Calculated properties

Calculations on the (11-21) twin boundary of WC-structure TaN doped with O on an interstitial site (area per solute atom of 0.66 nm²) with r²SCAN (remark: not checked against measurements) yield a minimum segregation energy over all sites, referenced to an interstitial site in bulk TaN (negative = attractive) of -1.24 eV.